Calculated properties

At the r2SCAN+rVV10 level, the reaction Ru(EtCp)2 → C14H17Ru* + H* (by C-H scission; Ru(EtCp)2 = bis(ethylcyclopentadienyl)ruthenium) at a full inhibitor layer of diethyl sulfide (bound by Et2S → C2H5S* + C2H5*; 2.5 per nm²), less one molecule per cell, on Ru (0001), bare (1.57 nm² of surface per supercell) (remark: an unconfirmed saddle; the inhibitors move aside, over an unknown barrier) shows a reacting C-H distance at the transition state of 1.45 Å, a reacting H-Ru distance at the transition state of 1.74 Å and a reacting C-Ru distance at the transition state of 2.13 Å. According to r2SCAN+rVV10, the reaction HfCp(NMe2)3 → C11H22HfN3* + H* (by C-H scission; HfCp(NMe2)3 = (cyclopentadienyl)tris(dimethylamido)hafnium) at a full inhibitor layer of CF3COOH (bound by CF3COOH → C2OF3* + O* + ½ H2; 3.4 per nm²) on W (110), bare (1.48 nm² of surface per supercell) has a reacting C-H distance at the transition state of 1.35 Å, a reacting H-W distance at the transition state of 2.20 Å and a reacting C-W distance at the transition state of 3.37 Å.